Computed values

CdTiCl6 (R-3)
functional: PET-OMat-S (machine-learned potential)
elastic stiffness c44: 14.86 GPa
ν<sub>VRH</sub>: 0.225
polycrystalline longitudinal sound velocity: 3.447 km/s
transverse elastic wave velocity in the polycrystal: 2.054 km/s
θ<sub>D</sub>^el: 231.5 K

GaHgLa (#194)
functional: PET-OMat-S (machine-learned potential)
elastic stiffness c44: 32.93 GPa
ν<sub>VRH</sub>: 0.272
polycrystalline longitudinal sound velocity: 3.278 km/s
transverse elastic wave velocity in the polycrystal: 1.836 km/s
θ<sub>D</sub>^el: 206.2 K

Mg<sub>4</sub>RbAs<sub>3</sub> (#123)
functional: PET-OMAD-S+D3(BJ) (machine-learned potential)
elastic stiffness c44: 14.35 GPa
ν<sub>VRH</sub>: 0.221

Pt<sub>2</sub>Mo<sub>2</sub>W (#107)
functional: EAM (force field)
remark: doubtful: it relaxed to a cell whose proportions differ from the given one's by over 8%
elastic stiffness c44: 92.54 GPa
ν<sub>VRH</sub>: 0.344
polycrystalline longitudinal sound velocity: 4.694 km/s
transverse elastic wave velocity in the polycrystal: 2.287 km/s
θ<sub>D</sub>^el: 304.7 K

V<sub>2</sub>NdBaO<sub>5</sub> (#123)
functional: MACE-MPA-0 (machine-learned potential)
elastic stiffness c44: 39.19 GPa
ν<sub>VRH</sub>: 0.328
polycrystalline longitudinal sound velocity: 5.515 km/s
transverse elastic wave velocity in the polycrystal: 2.792 km/s
θ<sub>D</sub>^el: 385.5 K

Pd<sub>2</sub>Pt<sub>2</sub>Ba<sub>2</sub>P<sub>3</sub> (#119)
functional: PET-MAD-S 1.6 (machine-learned potential)
elastic stiffness c44: 42.16 GPa
ν<sub>VRH</sub>: 0.318
polycrystalline longitudinal sound velocity: 4.260 km/s
transverse elastic wave velocity in the polycrystal: 2.199 km/s
θ<sub>D</sub>^el: 268.6 K

Fe<sub>4</sub>RuV<sub>5</sub> (#123)
functional: SevenNet-l3i5 (machine-learned potential)
elastic stiffness c44: 38.51 GPa
ν<sub>VRH</sub>: 0.408
polycrystalline longitudinal sound velocity: 5.822 km/s
transverse elastic wave velocity in the polycrystal: 2.299 km/s
θ<sub>D</sub>^el: 335.6 K

Hg<sub>4</sub>S<sub>2</sub>SeTe (#115)
functional: r²SCAN
elastic stiffness c44: 5.73 GPa
polycrystalline longitudinal sound velocity: 2.854 km/s

Co<sub>9</sub>ZrHf<sub>2</sub> (#166)
functional: PET-OMat-S (machine-learned potential)
elastic stiffness c44: 70.41 GPa
ν<sub>VRH</sub>: 0.301
polycrystalline longitudinal sound velocity: 5.042 km/s
transverse elastic wave velocity in the polycrystal: 2.691 km/s
θ<sub>D</sub>^el: 380.7 K

IrVCaGe<sub>2</sub> (#119)
functional: SevenNet-l3i5 (machine-learned potential)
elastic stiffness c44: 34.44 GPa
ν<sub>VRH</sub>: 0.335
polycrystalline longitudinal sound velocity: 4.135 km/s
transverse elastic wave velocity in the polycrystal: 2.058 km/s
θ<sub>D</sub>^el: 259.9 K

GaCoFeZr (#216)
functional: optPBE-vdW
elastic stiffness c44: 89.56 GPa
ν<sub>VRH</sub>: 0.279
polycrystalline longitudinal sound velocity: 5.892 km/s
transverse elastic wave velocity in the polycrystal: 3.261 km/s
θ<sub>D</sub>^el: 450.3 K

Ti2GaAl3 (R-3m)
functional: GGA-PBEsol
elastic stiffness c44: 95.87 GPa
ν<sub>VRH</sub>: 0.180
polycrystalline longitudinal sound velocity: 7.487 km/s
transverse elastic wave velocity in the polycrystal: 4.675 km/s
θ<sub>D</sub>^el: 615.4 K

In<sub>4</sub>RhIr (#123)
functional: PET-OMAD-S (machine-learned potential)
elastic stiffness c44: 27.89 GPa
ν<sub>VRH</sub>: 0.377
polycrystalline longitudinal sound velocity: 3.808 km/s
transverse elastic wave velocity in the polycrystal: 1.693 km/s
θ<sub>D</sub>^el: 206.2 K

CoIrSc<sub>4</sub> (#123)
functional: MACE-MPA-0 (machine-learned potential)
elastic stiffness c44: 31.83 GPa
ν<sub>VRH</sub>: 0.292
polycrystalline longitudinal sound velocity: 4.327 km/s
transverse elastic wave velocity in the polycrystal: 2.345 km/s
θ<sub>D</sub>^el: 288.7 K

La<sub>2</sub>RbNaO<sub>4</sub> (#187)
functional: MACE-MPA-0 (machine-learned potential)
remark: doubtful: the cell is unstable against strain in DFT
elastic stiffness c44: 2.05 GPa
ν<sub>VRH</sub>: 0.381

InCdSbS (#160)
functional: BEEF-vdW
elastic stiffness c44: 14.65 GPa
ν<sub>VRH</sub>: 0.310
polycrystalline longitudinal sound velocity: 3.494 km/s
transverse elastic wave velocity in the polycrystal: 1.832 km/s
θ<sub>D</sub>^el: 191.7 K

GaNiSc (#189)
functional: SevenNet-l3i5 (machine-learned potential)
elastic stiffness c44: 34.35 GPa
ν<sub>VRH</sub>: 0.414
polycrystalline longitudinal sound velocity: 4.628 km/s
transverse elastic wave velocity in the polycrystal: 1.773 km/s
θ<sub>D</sub>^el: 238.6 K

CoMoTiHf (#99)
functional: PET-OMat-S (machine-learned potential)
elastic stiffness c44: 41.87 GPa
ν<sub>VRH</sub>: 0.358
polycrystalline longitudinal sound velocity: 4.795 km/s
transverse elastic wave velocity in the polycrystal: 2.256 km/s
θ<sub>D</sub>^el: 301.5 K

CdHf<sub>4</sub>C<sub>3</sub> (#194)
functional: PET-OMAD-S (machine-learned potential)
elastic stiffness c44: 67.09 GPa
ν<sub>VRH</sub>: 0.250
polycrystalline longitudinal sound velocity: 4.599 km/s
transverse elastic wave velocity in the polycrystal: 2.655 km/s
θ<sub>D</sub>^el: 357.8 K

BiTi<sub>2</sub>Sc<sub>2</sub>Sb (#107)
functional: SevenNet-0 (machine-learned potential)
elastic stiffness c44: 20.76 GPa
ν<sub>VRH</sub>: 0.397
polycrystalline longitudinal sound velocity: 4.032 km/s
transverse elastic wave velocity in the polycrystal: 1.665 km/s
θ<sub>D</sub>^el: 200.6 K

InCoS2 (P63/mmc)
functional: MACE-MPA-0 (machine-learned potential)
elastic stiffness c44: 8.04 GPa
ν<sub>VRH</sub>: 0.355
polycrystalline longitudinal sound velocity: 3.559 km/s
transverse elastic wave velocity in the polycrystal: 1.686 km/s
θ<sub>D</sub>^el: 210.4 K

Ba2PtNiSb2 (P-6m2)
functional: MACE-MPA-0 (machine-learned potential)
elastic stiffness c44: 21.63 GPa
ν<sub>VRH</sub>: 0.313
polycrystalline longitudinal sound velocity: 3.291 km/s
transverse elastic wave velocity in the polycrystal: 1.717 km/s
θ<sub>D</sub>^el: 185.3 K

AlCoMg<sub>2</sub> (#194), with the lattice vectors of Mg<sub>2</sub>PtAl
functional: PET-OMat-S (machine-learned potential)
elastic stiffness c44: 37.21 GPa
ν<sub>VRH</sub>: 0.275
polycrystalline longitudinal sound velocity: 5.458 km/s
transverse elastic wave velocity in the polycrystal: 3.038 km/s
θ<sub>D</sub>^el: 384.6 K

SnTiS<sub>2</sub>Se<sub>2</sub> (#164)
functional: rVV10
elastic stiffness c44: 6.60 GPa
ν<sub>VRH</sub>: 0.291